Simulation summary

At the r2SCAN level, Ti₂In (Cmcm, no. 63) shows an a-axis lattice constant of 3.134 Å, a cell parameter along the b axis of 14.55 Å, a c of 4.839 Å, a calculated density of 6.338 g/cm³, a nearest-neighbor distance averaged over all atoms of 2.814 Å and a d_min(In–first shell) of 2.875 Å. According to r2SCAN, YNi (Pm-3m, no. 221) (remark: doubtful: two programs disagree under PBEsol) has a resistivity ρ at 300 K of 10.0 uOhm cm. According to r²SCAN+D3(BJ), RbTaOI₃Br (P1, no. 1) has a V/N of 32.4 Å³/atom. At the HSE06 level, Pb₂ScNbO₆ (R-3, no. 148) shows a V/N of 13.3 Å³/atom. According to PET-OMat-S (machine-learned potential), CaPdNiP₂ (I-4m2, no. 119) has a B0 of 113 GPa. According to vdW-DF-C09, ordered KLiMg₀.₅Zn₀.₅Te₂ (Cm, no. 8) has a formation energy per atom of -0.94 eV per atom. According to r2SCAN, Cu₂Al₃ (P-3m1, no. 164) (with the lattice vectors of Pt₂Al₃) has a nearest-neighbor distance averaged over all atoms of 2.546 Å and a ⟨dNN⟩ (Cu site, 11-fold coordination) of 2.694 Å. At the OFR2 level, MoN₂ (P-6m2, no. 187) (ε_biax = -2% in the (0001) plane) shows an E(ε) − E(0) of 16.45 meV atom⁻¹ and an avg. in-plane stress (+ = tension) of -13.96 GPa. At the PBEsol level, ZnMoN₂ (P6₃/mmc, no. 194) (remark: doubtful: the gap is so narrow that the bands may be inverted) shows an electron band mass of 0.50 m_0. According to MACE-MPA-0 (machine-learned potential), ordered YSn₀.₂₅Ge₀.₇₅ (Cm, no. 8) has a V/N of 24.2 Å³/atom. At the PBEsol level, BAl₃P₃As (Pm, no. 6) shows a hole effective mass (harmonic mean over directions) of 0.360 m_0, a G_VRH of 51.63 GPa, an E_Hill of 130.5 GPa, an isotropic Poisson ratio (VRH) of 0.264 and a hardness (Vickers, empirical estimate) of 7.796 GPa. At the PET-MAD-S 1.6 (machine-learned potential) level, ordered Ba₀.₂₅Sr₀.₇₅O (Pm-3m, no. 221) (under an applied pressure of 4 GPa) shows an orientation-averaged phonon thermal conductivity at 300 K of 5.883 W/(m·K) and a Tr(κL)/3 at 300 K with zero isotopic mass variance of 5.896 W/(m·K). According to PBEsol, PbZrO3 (P21/m) (at 4 GPa) has a static k value of 27.7. As measured, PbZrO3 (Pbam) at ambient pressure has a static permittivity of 200 (ceramic, at 1 MHz). According to vdW-DF-C09, Mg2ZnN2 (I4/mmm) (-1% uniaxial strain along [100]) has a calculated min. direct gap of 0.356 eV. At the vdW-DF2 level, PbSb₂O₆ (C2/m, no. 12) shows a lowest Γ-point phonon frequency excluding acoustic modes (imaginary reported as negative) of 47.75 cm^-1. At the r2SCAN level, RbCrS₂ (R3m, no. 160) (ε_biax = -1% in the (10-10) plane) shows a net magnetic moment μ of 0.75 μB/atom.